Calculated properties

When the band of the Hf-O stretch of O bonded to Hf and O (mixed with the bend of OH bonded to Hf and Si; 2 modes per cell) at the reacting site after the step O-HfCl3* + H2O2 → O-HfCl2(OOH)* + HCl (earlier: HfCl4 binds at O-H and loses Cl as HCl) on hydroxylated (101) face of α-cristobalite SiO2 with 4.9 OH nm⁻² present as single silanols (in-plane cell area of 1.6 nm²) is calculated with r²SCAN+rVV10 (remark: such values missed their lab check in r2SCAN+rVV10; the product may have lower forms; less sure, as it couples to atoms that were held), the intensity-weighted band centre (harmonic) is 514 cm-1 and the harmonic wavenumber after deuteration (H → D) is 463 cm-1.